{"compound": "amorphous InGaZnO4 (a-InGaZnO4)", "system": "Ga atom (bonded to 4 O; 3.58 Å from the defect) at an O vacancy (charge 0; the missing O was bonded to 1 Ga and 3 Zn; nearest metals Zn at 1.7 Å, Zn at 1.8 Å, Ga at 1.8 Å, Zn at 2.6 Å and In at 3.4 Å)", "method": "DFT (r2SCAN)", "remark": "not checked against measurements; a learned potential made the glass; with the core hole its sign may differ", "Ga 1s binding energy shift in the initial-state approximation, relative to the Ga mean in the pristine film [eV]": 0.09, "Ga 1s binding energy shift without final-state effects, relative to the same atom in the absence of the defect [eV]": -0.12}
{"compound": "amorphous Ga2O3 (a-Ga2O3)", "system": "Ga atom (bonded to 5 O; 2.72 Å from the defect) at interstitial H (charge +1; as a hydroxyl; nearest metals Ga at 2.4 Å, Ga at 2.4 Å, Ga at 2.7 Å, Ga at 2.7 Å and Ga at 2.7 Å)", "method": "DFT (r2SCAN)", "remark": "not checked against measurements; a learned potential made the glass; without the cell's charged background, about 0.2 eV higher per unit of positive charge; with the core hole its sign may differ", "Ga 1s binding energy shift in the initial-state approximation, relative to the Ga mean in the pristine film [eV]": -0.07, "Ga 1s binding energy shift without final-state effects, relative to the same atom in the absence of the defect [eV]": 0.47}
{"compound": "amorphous In-Ga-Zn oxide (In:Ga:Zn = 1:3:2)", "system": "Ga atom (bonded to 4 O; 3.87 Å from the defect) at an O vacancy (charge +2; the missing O was bonded to 1 In, 1 Ga and 1 Zn; nearest metals In at 2.2 Å, Ga at 2.5 Å, Zn at 2.7 Å, Zn at 3.0 Å and Ga at 3.8 Å)", "method": "DFT (r2SCAN)", "remark": "not checked against measurements; a learned potential made the glass; includes a lasting rearrangement of the glass; without the cell's charged background, about 0.2 eV higher per unit of positive charge; with the core hole its sign may differ", "Ga 1s binding energy shift in the initial-state approximation, relative to the Ga mean in the pristine film [eV]": 0.12, "Ga 1s binding energy shift without final-state effects, relative to the same atom in the absence of the defect [eV]": -0.10}
{"compound": "amorphous phase of In-Ga-Zn-O with 1:1:2 cation stoichiometry", "system": "Ga atom (bonded to 4 O; 3.68 Å from the defect) at interstitial H (charge -1; as a hydroxyl; nearest metals Zn at 2.3 Å, Zn at 2.4 Å, In at 2.5 Å, Zn at 2.8 Å and Zn at 3.1 Å)", "method": "DFT (r2SCAN)", "remark": "not checked against measurements; a learned potential made the glass; metals trap two of the electrons, and in HSE06 such forms are almost never as stable as charge +1; without the cell's charged background, about 0.2 eV higher per unit of positive charge; with the core hole its sign may differ", "Ga 1s binding energy shift in the initial-state approximation, relative to the Ga mean in the pristine film [eV]": -0.29, "Ga 1s binding energy shift without final-state effects, relative to the same atom in the absence of the defect [eV]": 0.05}